Task: estimate the r2SCAN meta-GGA result for an O atom (neighbours Ga at 1.83 Å (which has 4 O), In at 2.10 Å (4 O), In at 2.19 Å (4 O); 2.53 Å from the defect) at interstitial H (charge -1; as H on metal; nearest metals Ga at 1.7 Å, In at 2.0 Å, In at 2.7 Å, Ga at 3.1 Å and Ga at 3.1 Å) in melt-quenched amorphous InGaZnO4 (quench rate 270 K/ps) (remark: such values missed their lab check; a learned potential made the glass; usually not the lowest form at this charge).
Answer: quadrupole coupling C_Q of ¹⁷O 5.16 MHz and field-gradient asymmetry η 0.19

Q: What does optB88-vdW//r2SCAN+rVV10 give for the reaction OH* + PhPO3H2 → C6H6O3P* + H2O (with further changes of bonds; PhPO3H2 = phenylphosphonic acid) on amorphous HfO2 surface with an OH density of 6.7 nm⁻² (1.19 nm² periodic slab model) (remark: not checked against measurements; one patch of a glass that a learned potential made; the gaseous product is hardly bound there)?
A: The reaction energy (from the separated reactants to the adsorbed products) is -1.96 eV.

Task: estimate the r2SCAN ΔSCF on r2SCAN+rVV10 geometries result for a Cl atom (in Cl3Zr; bonded to Zr; one of 3 alike) of reacted ZrCl4 (split into Cl3Zr (on O) and Cl (on Si)) on dried amorphous SiO2, with strained, exposed Si and 1.4 free OH per nm² (coverage 0.69 per nm²) (remark: its lab check passed, but had no case like this; one small patch, and a learned potential made the glass; the surface is metastable, as it has a lower form; other products may be lower).
Answer: core-level Cl 2p3/2 binding energy (from the vacuum level of the adsorbate-free surface, calibrated to one measured line) 205.22 eV

Q: What does PBEsol on HSE06 geometries give for an Au interstitial in diamond cubic silicon (Fd-3m) (charge 0, spin 1/2, about Td symmetry, nucleus: Au with 10 Si at 2.49 to 2.79 Å, part of the defect and with the most spin) (remark: transition-metal guests' couplings missed their lab check; this charge is never the stable one; probably depends on the cell's size)?
A: The isotropic ¹⁹⁷Au hyperfine coupling a is 682 MHz and the axial ¹⁹⁷Au hyperfine coupling b (A∥ = a + 2b) is 0.00 MHz.

Task: estimate the harmonic transition-state theory on RPBE//rev-vdW-DF2 result for the reaction Ru(cyclo[C(C(CH3)2)CHCHC(CH3)CHCH])(chd)* → Ru(chd)* + cyclo[C(C(CH3)2)CHCHC(CH3)CHCH]* on Ru(0001) (chd: 1,3-cyclohexadiene) (remark: the path may not begin at the reactant's pose; no saddle was found on the path).
Answer: log10 of the backward rate constant in s⁻¹ (300 °C, per site at unit coverages) 1.2

Task: estimate the r2SCAN meta-GGA result for Al substituting for Si at the coincidence interface of C54 TiSi2(001) with Si-terminated 3C-SiC(111) (most stable site, one solute atom per 0.59 nm², matched at 3:7 surface cells, rotated by 10.7°, SiC strained by 1.6% and 1%, with a the shortest axis and c the longest) (remark: an idealized interface, with no sites tried inside the SiC).
Answer: shortest Al-Si distance from the solute 2.50 Å, shortest Al-Ti distance from the solute 2.76 Å, shortest Al-C distance from the solute 3.26 Å, Bader charge of the Al solute 1.54 e, Hirshfeld magnetic moment of the Al solute 0.00 μB and Voronoi volume of the Al solute 15.7 Å³

Task: estimate the r2SCAN meta-GGA result for molybdenum cobalt boride (Mo3CoB3) (Cmcm) (relaxed using the r2SCAN functional, a the shortest axis and c the longest).
Answer: ballistic conductance per area (across the (111) plane) 0.499 ×10¹⁵ S/m²

Q: What does RPBE give for a single Cu adatom on the Mo(110) surface whose outermost layer is one-quarter Zn (remark: not checked against measurements; the added element's arrangement is assumed)?
A: The hopping diffusion barrier in the easiest direction is 0.409 eV and the barrier for exchange with a surface atom is 0.777 eV.

Task: estimate the PBE0-D3(BJ)//ωB97X-D3(BJ) result for the SiH2(SH)⁺ + H + 2e⁻ channel in electron ionization of gaseous SiH3(SH) (remark: not checked against measurements).
Answer: thermochemical threshold energy at 0 K 11.01 eV

Task: estimate the r2SCAN meta-GGA result for an As atom occupying a N lattice site complexed with a native Ga interstitial in wurtzite gallium nitride (P63mc) (charge state +3).
Answer: Bader charge of Ga (one atom 3.0 Å from the defect's centre, the higher in value of 2 sorts there) 1.58 e, Bader charge of N (one atom 3.1 Å from the defect's centre) -1.63 e, Bader charge of Ga (one atom 3.3 Å from the defect's centre) 1.48 e, Bader charge of Ga (mean over 2 atoms 3.6 Å from the defect's centre) 1.60 e and Bader charge of N (one atom 4.5 Å from the defect's centre) -1.59 e

Q: What does HSE06//r2SCAN+rVV10 give for the removal of one surface atom as CF4(g) on 4H-SiC(0001) with 12.2 F atoms/nm² in place of OH in an initial monolayer of one OH per surface Si (in-plane supercell area: 0.98 nm2) (remark: not checked against measurements; a rebuilt layer, which a real surface needn't reach; an upper bound; on the hexagonally stacked one of this polytype's two terraces; the starting surface has a lower form)?
A: The removal energy (at the easiest site found, with any ligands taken from the surface) is 14.41 eV.

Q: What does rev-vdW-DF2//r2SCAN+rVV10 give for the reaction Al(C2H5)* + F* + Zn(C2H5)2(g) → Al(C2H5)2* + ZnF(C2H5)(g) at a top Al atom (originally bonded to 3 F and 3 O) on fluorinated alpha-Al2O3(0001), 10.2 F/nm² (rebuilt surface structure, A_cell = 1.37 nm²) (remark: not checked against measurements; a state may be metastable; the starting site has a lower form; the surface has many rebuilt forms, and lower ones may exist)?
A: The reaction energy of the ligand's uptake is 1.67 eV.